First-principles data

SevenNet-l3i5 (machine-learned potential) predicts that intermetallic FeCoNi (P3m1) (uniaxial strain ∥ [0001]: +1.5%) has a strain energy per atom of 2.702 meV per atom and a longitudinal stress in uniaxial tension (+) or compression (−) of 5.413 GPa. GFN1-xTB (tight binding) gives the lead cadmium telluride Pb₅CdTe₆ (C2/m) (uniaxial strain ∥ [010]: +1.5%) a strain energy per atom of 0.994 meV per atom and a longitudinal stress in uniaxial tension (+) or compression (−) of 0.681 GPa. GGA-PBE gives Sn₃GeO₈ (Immm) (under +0.75% shear between [010] and [100]) a strain energy per atom of 0.217 meV per atom and a shear stress component of 0.779 GPa. revPBE predicts that Zn₂MgS₂Se (P3m1) (-3% biaxial strain parallel to (0001)) has a strain energy per atom of 15.78 meV per atom and an average in-plane normal stress (+ tensile, − compressive) of -3.778 GPa. GGA-PBEsol predicts that Zn₂SiGeP₄ (Pc) (+2.4% biaxial strain parallel to (010)) has a strain energy per atom of 12.33 meV per atom and an average in-plane normal stress (+ tensile, − compressive) of 4.190 GPa. MACE-MPA-0+D3(BJ) (machine-learned potential) predicts that AlB₅N₆ (R32) (uniaxial strain ∥ [112̄0]: +1.6%) has a strain energy per atom of 3.965 meV per atom and a longitudinal stress in uniaxial tension (+) or compression (−) of 8.497 GPa. GGA-PBEsol gives SnGe₄Te₅ (Cm) (uniaxial strain ∥ [100]: +1.2%) a strain energy per atom of 0.546 meV per atom and a longitudinal stress in uniaxial tension (+) or compression (−) of 0.560 GPa. GGA-PBEsol predicts that Ge (P43212) (+2.4% uniaxial strain along [110]) has a strain energy per atom of 3.735 meV per atom and a longitudinal stress in uniaxial tension (+) or compression (−) of 2.437 GPa. LAK gives SnCs₂GeI₆ (P4/m) (uniaxial strain ∥ [001]: -1%) (remark: doubtful: it includes the strain energy of another functional's geometry) a strain energy per atom of 1.672 meV per atom. MACE-MPA-0 (machine-learned potential) gives the gadolinium boride GdB₁₂ (Fm3̄m) (uniaxial strain ∥ [110]: -1%) a strain energy per atom of 0.917 meV per atom and a longitudinal stress in uniaxial tension (+) or compression (−) of -3.596 GPa. GGA-PBE predicts that Ba4OBr6 (P63mc) (-2.25% uniaxial strain along [0001], other dimensions held) has a strain energy per atom of 2.096 meV per atom and a longitudinal stress in uniaxial tension (+) or compression (−) of -0.824 GPa. GGA-PBEsol gives OsSbS (P2₁/c) (uniaxial [100] strain of +4.5%, laterally clamped) (remark: doubtful) a strain energy per atom of 31.41 meV per atom.